DFT results

r2SCAN+rVV10 run on a 6-atom Ir cluster on Cu(111), lowest flat-lying form finished: closest Ir···Ir contact within the cluster = 2.40 Å, shortest distance to a surface Cu atom = 2.50 Å, Bader charge transfer from the cluster to the support (positive when the cluster loses electrons) = -1.12 e, cluster net spin magnetic moment from Hirshfeld analysis = 0.0 μB, cluster–substrate binding energy excluding the relaxation of the detached cluster (positive = bound) = 13.68 eV
r2SCAN+rVV10 run on Ir_2 on Si(111) terminated with 1 ML CH3, counted as one CH3 per top Si atom, energetically best mounded or standing shape finished: closest Ir···Ir contact within the cluster = 2.22 Å, shortest distance to a surface H atom = 2.10 Å, Bader charge transfer from the cluster to the support (positive when the cluster loses electrons) = -0.06 e, cluster net spin magnetic moment from Hirshfeld analysis = 3.8 μB, cluster–substrate binding energy excluding the relaxation of the detached cluster (positive = bound) = 0.88 eV
r2SCAN+rVV10 run on adsorbed iridium cluster of 6 atoms on single-layer WS2, energetically best mounded or standing shape finished: closest Ir···Ir contact within the cluster = 2.34 Å, shortest distance to a surface S atom = 2.19 Å, Bader charge transfer from the cluster to the support (positive when the cluster loses electrons) = 0.27 e, cluster net spin magnetic moment from Hirshfeld analysis = 3.8 μB, cluster–substrate binding energy excluding the relaxation of the detached cluster (positive = bound) = 5.04 eV
GGA-PBEsol run on a 3-atom Ir cluster on bare β-Mo2N(001), lowest flat-lying form finished: closest Ir···Ir contact within the cluster = 2.69 Å, shortest distance to a surface N atom = 1.90 Å, Bader charge transfer from the cluster to the support (positive when the cluster loses electrons) = -1.74 e, cluster net spin magnetic moment from Hirshfeld analysis = 0.0 μB, cluster–substrate binding energy excluding the relaxation of the detached cluster (positive = bound) = 14.81 eV